Computed values

crystal, space group, method, me* [m_0]
Sr3In2P4, "C2/c, monoclinic", r²SCAN+rVV10, 0.46
Ba2Bi2Si4O13, "C2/c, monoclinic", DFT-r2SCAN, 3.00
Tl3YU2Te6, "C2/m, monoclinic", r²SCAN+rVV10, 0.64
C19H30I2N5Rh, "P1, triclinic", r²SCAN+rVV10, 18.00
Cu2FeF9, P-3m1, r²SCAN+U, 2.00
Ca2MgSb2, "P2_1/c, monoclinic", r²SCAN+rVV10, 0.53
AgAsS, "Pnma, orthorhombic", DFT-r2SCAN, 0.29
InAm2SbO7, "Imma, orthorhombic", DFT-r2SCAN, 6.80
SrInAlTe4, "P4/nbm, tetragonal", r²SCAN+rVV10, 0.24
ScMoO4Cl, "C2/m, monoclinic", DFT-r2SCAN, 1.60
RbHgIrF6, "P312, trigonal", DFT-r2SCAN, 1.20
Na3Rh2NpS6, "C2/m, monoclinic", DFT-r2SCAN, 1.30